{"formula": "reaction Ru(cyclo[C(CH2CH2)CHCHCHCH])(EtCp)* → Ru(EtCp)* + cyclo[C(CH2CH2)CHCHCHCH]* on Ru(10-11)", "xc": "rev-vdW-DF2", "remark": "this method puts whole depositions too far uphill", "energy change of the surface reaction, each species adsorbed on its own [eV]": -0.78}
{"formula": "surface reaction CCHCHCHCHCC(ads) + O(ads) → CCCHCHCHCC(ads) + OH(ads) on Mo(110)", "xc": "rev-vdW-DF2", "remark": "not checked against measurements", "energy change of the surface reaction, each species adsorbed on its own [eV]": 0.91}